DFT results

crystal, case, functional, remark, result
unsupported (111) nanosheet comprising 5 cationic layers of orthorhombic Pca21-HfO₂, "polar c axis, +1.5% in-plane biaxial strain, 1 OH⁻ on the P+ face and 1 H⁺ on the P− face per 46 Å²", r2SCAN+rVV10, not checked against measurements; sensitive to the arrangement of H; the k-mesh can miss a band edge, "bulk-referenced electron affinity (positive polarization face) 2.14 eV; electron affinity E_vac − EC (bulk EC, surface with negative bound polarization charge) 1.52 eV"
"m-ZrO₂ (011) slab in vacuum (P21/c, 8 cation layers)", with 3 NH in place of 3 O per face in a 38 Å² surface unit cell, HSE06 on r2SCAN+rVV10 geometries, not checked against measurements; sensitive to the arrangement of H; the k-mesh can miss a band edge, "χ (bulk CBM, two-surface average) 1.03 eV"
a free-standing (110) film of 8 cation layers cut from tetragonal (P42/nmc) Hf0.5Zr0.5O2, "indexed on a 3.6 × 3.6 × 5.2 Å cell, Hf and Zr in alternate planes, in-plane lattice relaxed, with areas as cut, bare", r2SCAN+rVV10, not checked against measurements; the k-mesh can miss a band edge, "χ (bulk CBM, two-surface average) 3.48 eV"